r²SCAN gives V_O + 2 H near the a-Al₂O₃/a-SiO₂ interface (depth in a-Al₂O₃ = 5.2 Å, relative to interface 1) (remark: one site in one model; a nearby site is lower; a lower state of another sort isn't counted; includes a wider rearrangement of the stack; a lower structure may be missing; not checked against measurements) a passivation reaction energy (negative if exothermic) exchanging atoms with H2 molecules (Fermi level at mid-gap of amorphous Al2O3) of -1.23 eV.

harmonic transition-state theory on RPBE//rev-vdW-DF2 predicts that the dissociation of adsorbed N₂H₄ into 2 adsorbed NH₂ on Ru(0001) with 2.0 preadsorbed CH₂CHCHCH₂ per nm² (slab area 1.02 × 10⁻¹⁴ cm² per cell) (remark: any barrier to entering the layer is left out) has a log10 of the reaction probability per collision from the gas (300 °C, if the layer doesn't block it) of -5.2.

r2SCAN on HSE06 geometries gives C on O's site next to La on Al's site in α-Al2O3 in R-3c (charge +1, spin 1/2, about C1 symmetry, nucleus: La with 9 O at 2.16 to 2.99 Å and 1 C at 2.38 Å, part of the defect, 2.38 Å from the atom with the most spin) (remark: this charge is never the stable one; the isotropic part lacks core polarization) an isotropic ¹³⁹La hyperfine coupling a of -25.9 MHz and an axial ¹³⁹La hyperfine coupling b (A∥ = a + 2b) of 16.5 MHz.

r²SCAN gives interstitial H near the HfO₂/InAs(001) interface, the InAs being In-terminated (4.7 Å into the amorphous HfO2 from interface 2, the lower cation-terminated (001) face of InAs against HfO2, bonded to 1 O at charge +1, bonded to 2 Hf at charge -1, Fermi level at the VBM of InAs, against H2 molecules) (remark: one site in one model; not checked against measurements) a formation energy (charge +1) of -0.24 eV, a formation energy (charge 0) of 2.19 eV and a formation energy (charge -1) of 1.52 eV.

r²SCAN predicts that interstitial O in amorphous InGaZnO4 (at a site where it rests at charge 0 as a peroxide ion, with O bonded to Ga at 1.86 Å, Ga at 2.25 Å, and O bonded to Zn at 1.92 Å) (remark: a learned potential made the glass; not checked against measurements, and a related check on crystals missed; a single hole may be bound too weakly; one site in one model; includes a lasting rearrangement of the glass) has an effective correlation energy U of 0.27 eV.

HSE06 on r2SCAN geometries predicts that an O atom (bonded to 3 In; 2.93 Å from the defect) at an O vacancy holding one H (charge -1; as H on metal; the missing O was bonded to 2 In and 1 Ga; nearest metals In at 1.6 Å, In at 2.1 Å, Ga at 2.4 Å, Zn at 3.6 Å and In at 3.9 Å) in amorphous 10:1:1 indium-gallium-zinc oxide (remark: such values missed their lab check; a learned potential made the glass; it may ionize in a larger cell; metals trap two of the electrons, and in HSE06 such forms are almost never as stable as charge +1) has a quadrupole coupling C_Q of ¹⁷O of 6.05 MHz.

rev-vdW-DF2 gives Al(CH3)3 adsorbed on Al/Ir-terminated IrAl(110) precovered with 7.8 CH3 per nm² (1.02 nm² cell) (remark: an adsorbed state may be short-lived) a Al-C bond length within the adsorbate of 1.97 Å.

r2SCAN+rVV10 gives a vacuum-separated ZrO₂ (001) slab containing 6 cation planes and constructed from the non-centrosymmetric orthorhombic structure (space group Pca2_1) (polar direction c, N-for-O substitution on the positive side and F-for-O on the negative side, each at 1 per 27 Å²) (remark: not checked against measurements; rough, as the bare film leaves this phase) an energy change from the bare film (per pair of charges put on the faces, taking up HF and NH3 and giving off H2O, negative if favorable) of 2.324 eV.

HSE06 gives a Si vacancy with added H near the interface of Si3N4 on Si(001) (3.8 Å into the Si from interface 1) (remark: one site in one model; the defect moves or rebonds away from this site; includes a wider rearrangement of the stack; not checked against measurements) a binding energy (positive if bound) relative to a free H atom (charge -2 before and after) of 2.12 eV and a binding energy (positive if bound) relative to a free H atom (Fermi level at the CBM of Si) of 2.12 eV.

HSE06-D3//r2SCAN+rVV10 predicts that SiH2(NHtBu)2 adsorbed on a free monolayer of WSe2 (0.66 intact molecules per nm²) (remark: not checked against measurements) has an adsorption energy (negative if bound) of -1.00 eV.

ωB97M-V/SMD//B3LYP-D4 predicts that the aqueous cleavage of the Si-O bond of Si(NH2)(OH)2-OSiH3 (a cluster model of silicon oxynitride) by HO2⁻ (keeping its O-O bond) (associative pathway, 3 additional explicit waters, etchant concentration 1 mol/L) (remark: this method missed its lab check) has an electronic energy of the third intermediate relative to the separated reactants (adduct) of -83.7 kJ/mol, an electronic energy of the fourth transition state relative to the separated reactants (Si-O breaks) of -49.5 kJ/mol and an electronic energy of the product complex relative to the separated reactants of -103.8 kJ/mol.

HSE06 gives oxygen vacancy (V_O) in the vicinity of the HfO₂/Ge(001) interface (0.4 Å into the amorphous HfO2 from interface 1, the upper (001) face of Ge against HfO2, at a site bonded to 2 Ge + 1 Hf, Fermi level at the VBM of Ge, against O2 molecules) (remark: one site in one model; not checked against measurements) a formation energy (charge 0) of 3.07 eV and a formation energy (charge -2) of 4.68 eV.

DD-PBE0 predicts that the N_O defect in a-Ga-Zn-O (Ga/Zn = 5/1) (remark: a learned potential made the glass; not checked against measurements, and a related check on crystals missed; a single hole may be bound too weakly) has a standard deviation over sites of the effective correlation energy U of 0.52 eV.

r²SCAN predicts that an O atom (bonded to 2 In and 1 Ga; 2.89 Å from the defect) at an O vacancy holding one H (charge +1; as H on metal; the missing O was bonded to 1 In and 2 Ga; nearest metals Ga at 1.8 Å, Ga at 2.0 Å, In at 2.6 Å, In at 3.3 Å and In at 3.3 Å) in amorphous indium gallium oxide with an atomic In:Ga ratio of 2:1 (remark: not checked against measurements; a learned potential made the glass; without the cell's charged background, about 0.2 eV higher per unit of positive charge; with the core hole its sign may differ) has an initial-state O 1s binding-energy shift (relative to its element's mean in the defect-free film) of -0.14 eV and an initial-state O 1s binding-energy shift (relative to the same atom without the defect) of 0.13 eV.

r2SCAN with HSE06 band edges gives a Cr_Al center in Al₃InAs₄ in P4̄3m, #215 (alloy with an ordered atomic arrangement) (remark: a charge may not be stable; this method missed its lab check) a lowest stable charge of -2 e.

r2SCAN+rVV10 gives free-standing 2H-MoS₂ monolayer with Au at the Mo site (remark: such values missed their lab check) a transition level above valence band (+1/0) of 0.40 eV.

G0W0@ωB97X-D3(BJ)//ωB97X-D3(BJ) predicts that gaseous MoF2Cl4 (name: tetrachlorodifluoromolybdenum) (remark: not checked against measurements) has a binding energy of occupied level 13 (counted from the highest, with levels of like energy grouped) of 25.3 eV, a binding energy of occupied level 14 (counted from the highest, with levels of like energy grouped) of 25.9 eV, a binding energy of occupied level 15 (counted from the highest, with levels of like energy grouped) of 36.1 eV and a binding energy of occupied level 16 (counted from the highest, with levels of like energy grouped) of 37.0 eV.

r2SCAN ΔSCF on HSE06 geometries gives an As atom (bonded to 1 Ga at 2.48 Å, 1 As at 2.48 Å and 1 In at 2.63 Å; 1.4 Å from the defect's centre; 1.0 Å into the In0.5Ga0.5As from the interface) at an As dangling bond (backed by one As, one Ga and one In) with added F (charge -2; at the interface) in a stack of overlayer of Al₂O₃ on (001)-oriented In₀.₅Ga₀.₅As terminated by arsenic atoms (remark: atoms' shifts narrowly missed their lab check; one small model of the interface; the alloy is an ordered stand-in; the passivant doesn't stay bonded at the defect; the defect has rebonded away from its first site) a core-level As 3d binding-energy shift (relative to the same atom without the defect) of -1.48 eV.

HSE06 predicts that a Cl_Si center in diamond cubic silicon (charge 0, spin 1/2, about C1 symmetry, nucleus: Si with 4 Si at 2.35 to 2.36 Å, 6.82 Å from the atom with the most spin) (remark: may be spin-contaminated; rough, as it's sensitive to the k-mesh; the isotropic part lacks core polarization) has an isotropic ²⁹Si hyperfine coupling a of -45.0 MHz and an axial ²⁹Si hyperfine coupling b (A∥ = a + 2b) of -3.01 MHz.

r²SCAN predicts that an interfacial N dangling bond backed by two Ga and one Al, with H added, in Si₃N₄ on the polar faces of Al₀.₂₅Ga₀.₇₅N (1.1 Å deep in Al₀.₂₅Ga₀.₇₅N, interface 2, N-face (0001̄) Al₀.₂₅Ga₀.₇₅N/Si₃N₄) (remark: one site in one model; this method missed its lab check) has a N-H bond length (charge state 0) of 1.023 Å, a harmonic N-H stretch wavenumber (charge state 0) of 3405 cm-1, an anharmonic N-H stretch wavenumber (charge state 0) of 3254 cm-1, a harmonic N-D stretch wavenumber (charge state 0) of 2488 cm-1 and an anharmonic N-D stretch wavenumber (charge state 0) of 2407 cm-1.

r2SCAN+rVV10 gives β-Si3N4(0001) with 6.0 OH and 6.0 NH per nm², after replacing 4.0 OH per nm² by Br (1.50 nm² cell) (remark: the starting surface has a lower form) a highest occupied level of the slab's upper half (relative to vacuum) of -6.45 eV and a lowest unoccupied level of the slab's upper half (relative to vacuum) of -1.34 eV.

PBEsol ΔSCF on r2SCAN geometries predicts that the Al_Hf-Ba_Hf complex in monoclinic hafnium oxide (charge -3, atom: Ba with 8 O at 2.39 to 3.20 Å, part of the defect) (remark: such values missed their lab check, which had only other elements) has a core-level Ba 3d binding-energy shift (relative to Ba on Hf's site at charge -2) of 0.12 eV.

HSE06 predicts that Er on Be's site in wurtzite BeO in P63mc (remark: the host's gap may be too narrow; this method missed its lab check; 4f levels left out) has a transition level above valence band (0/-1) of 8.12 eV and a transition level below conduction band (0/-1) of 1.45 eV.

optB86b-vdW predicts that a vertically stacked bilayer of HfSSe over HfSe₂ (HfSSe ordered Se-Hf-S from below) in AbC BcA stacking (atomic planes listed from the bottom, A/B/C for anions, layers strained to share one in-plane unit cell) (remark: not checked against measurements) has an electrostatic potential step (vacuum above minus below) of 27.9 mV, an interlayer shear mode of rigid layers of 9.2 cm-1 and an interlayer breathing mode of rigid layers of 27.3 cm-1.

optB88-vdW//rev-vdW-DF2 gives the reaction Rh(C2H4)2(Cp)* → Rh(cyclo[CCHCHCHCH])(C2H4)2* + H* on Rh(211) (remark: the same calculation in rev-vdW-DF2 missed its lab check; an adsorbate's ring lies on the surface, and has nearly left its metal; the barrier may be far too high, as the path may not begin at the reactant's lowest pose; only an estimate, as no saddle converged) an activation barrier from the adsorbed reactant of 0.55 eV.

rev-vdW-DF2 predicts that the band of the bend of OH bonded to three La (mixed with the bend of OH bonded to Hf and two La; the 3rd highest in wavenumber of 4 such; 6 modes per cell) at the reacting site before the step O-H* + O-HfCl3* → (O)2HfCl2* + HCl (earlier: HfCl4 binds at O-H and loses Cl as HCl) on hydroxylated hexagonal La₂O₃(0001) at a coverage of 10.0 OH per nm² (computational cell 1.2 nm² in area) (remark: not checked against measurements; one of several forms of this termination) has an infrared intensity (per cell, field normal to the surface) of 8.0 km/mol.

r2SCAN+rVV10 predicts that a vacuum-separated ZrO₂ (1̄11) slab containing 6 cation layers and constructed from the monoclinic structure (space group P21/c) (with 2 H2O taken up on each face, doped with 1 Ge for Zr per 44 Å² cell, dopants in the second cation layer) (remark: this method missed its lab check) has a segregation energy from the film's middle (negative if favorable) of -0.116 eV per Ge.

G0W0@ωB97X-D3(BJ)//ωB97X-D3(BJ) predicts that gaseous TaCl4 (name: tantalum tetrachloride) (remark: not checked against measurements) has a binding energy of occupied level 1 (counted from the highest, with levels of like energy grouped) of 7.6 eV, a binding energy of occupied level 2 (counted from the highest, with levels of like energy grouped) of 12.1 eV, a binding energy of occupied level 3 (counted from the highest, with levels of like energy grouped) of 12.8 eV, a binding energy of occupied level 4 (counted from the highest, with levels of like energy grouped) of 13.0 eV, a binding energy of occupied level 5 (counted from the highest, with levels of like energy grouped) of 13.5 eV and a binding energy of occupied level 6 (counted from the highest, with levels of like energy grouped) of 13.7 eV.

RPBE//r2SCAN+rVV10 predicts that the reaction 1/2 Cl2(g) → Cl(surface) on initially bare In0.5Ga0.5As(110), after adsorbing 8.2 Cl per nm² (1.46 nm² cell) (remark: r2SCAN+rVV10 missed its lab check on metals; a rebuilt layer, which a real surface needn't reach; the alloy is an ordered stand-in) has a mean reaction energy (from zero up to this coverage) of -1.36 eV and a mean reaction energy (from 5.5 per nm² up to this coverage) of -1.06 eV.

r²SCAN gives an O atom (bonded to 3 In and 1 Ga; 3.03 Å from the defect) at an O vacancy (charge 0; the missing O was bonded to 4 In; nearest metals In at 1.7 Å, In at 2.3 Å, In at 2.6 Å, In at 2.7 Å and Ga at 2.9 Å) in amorphous indium gallium oxide with an atomic In:Ga ratio of 3:1 (remark: not checked against measurements; a learned potential made the glass; it may ionize in a larger cell; with the core hole its sign may differ) an initial-state O 1s binding-energy shift (relative to its element's mean in the defect-free film) of 0.01 eV and an initial-state O 1s binding-energy shift (relative to the same atom without the defect) of 0.21 eV.

ωB97M-V/C-PCM//B3LYP-D4 gives the aqueous cleavage of the Si-As bond of SiH2(OH)-AsH2 (a cluster model of arsenic-doped silicon) by HF with H3O⁺ (3 additional explicit water molecules, 1 M preassociated etchant, associative pathway) (remark: this method missed its lab check) a Gibbs energy barrier at 25 °C (largest rise from the reactants or any minimum reached first) of 60.1 kJ/mol and a log10 of the Eyring rate per bond in s⁻¹ (25 °C, 1 mol/L of preassociated etchant) of 2.3.

HSE06 on r2SCAN geometries predicts that a Ga atom (bonded to 4 O; 3.71 Å from the defect) at interstitial H (charge -1; as H on metal; nearest metals Ga at 1.6 Å, Zn at 2.1 Å, Zn at 2.8 Å, Ga at 2.9 Å and Zn at 3.5 Å) in amorphous gallium zinc oxide with an atomic Ga:Zn ratio of 2:1 (remark: such values missed their lab check; a learned potential made the glass; usually not the lowest form at this charge; includes a lasting rearrangement of the glass) has a quadrupole coupling C_Q of ⁷¹Ga of 20.2 MHz.